Computed values

- Si0.5Ge0.5(100) with coadsorbed OH (on every dimer Si) and H (on every dimer Ge) in an alternating-side pattern along the row, etch step (*GeH)(*Si)2Si(OH) + HBr(g) → (*GeH)(*Si)2SiBr + H2O(g) (HBr replacing OH), Si site, nearest neighbors before the step: O 1.66 Å, Si 2.35 Å, Si 2.36 Å, Ge 2.47 Å, bond broken: 1.66 Å, cell area: 1.22 nm²: r2SCAN+rVV10 (remark: its k-points omit Γ, so the gap may be too wide; one random arrangement of the alloy) E_LUMO − E_vac of the slab (after the step, any gaseous product desorbed) -3.42 eV
- (0001)-oriented beta-Si3N4 with surface concentrations of 6.0 NH2/nm2 and 6.0 NH/nm2, reaction Ga-N-H* + Ti(NMe2)4 → Ga-N-Ti(NMe2)3* + HNMe2 (next cycle's ligand exchange; following N-H* + GaMe3 → N-GaMe2* + CH4 and then N-GaMe2* + NH3 → N-GaMe(NH2)* + CH4 and then N-GaMe(NH2)* + NH3 → N-Ga(NH2)2* + CH4; the grafted Ga is bonded to one N and one NH2 of the surface), lateral cell size 1.50 nm²: HSE06-D3(BJ)//r2SCAN+rVV10 vacuum-referenced LUMO level of the slab after the step and desorption of any gaseous product -1.26 eV